- Fm-3m Co2FeSi(110) on P-43m Cu3VS4(110): r2SCAN+rVV10 minimum atom–atom distance between film and substrate 2.26 Å, dipole potential step across the interface 0.95 eV
- film of tetragonal Ba2OTe(001) on tetragonal Y2Ge2O7(001): r2SCAN+rVV10 minimum atom–atom distance between film and substrate 2.74 Å
- film of cubic MgAu(110) on orthorhombic perovskite KNbO3(010): r2SCAN+rVV10 minimum atom–atom distance between film and substrate 1.94 Å, dipole potential step across the interface 0.10 eV
- Pm-3m LaCd(100) on P-43m Cu3TaS4(100): r2SCAN+rVV10 minimum atom–atom distance between film and substrate 2.58 Å
- film of orthorhombic NiGe(101) on orthorhombic GeF2(100): r2SCAN+rVV10 minimum atom–atom distance between film and substrate 2.10 Å, dipole potential step across the interface -0.01 eV
- film of cubic LaSb(100) on tetragonal YPO4(110): r2SCAN+rVV10 minimum atom–atom distance between film and substrate 2.58 Å, dipole potential step across the interface 0.28 eV
- film of orthorhombic ZrSi(001) on pyrochlore Lu2Sn2O7(110): r2SCAN+rVV10 minimum atom–atom distance between film and substrate 2.01 Å, dipole potential step across the interface 0.61 eV
- film of cubic CoGa(110) on triclinic Mg2V2O7(001): r2SCAN+rVV10 minimum atom–atom distance between film and substrate 1.98 Å, dipole potential step across the interface 0.51 eV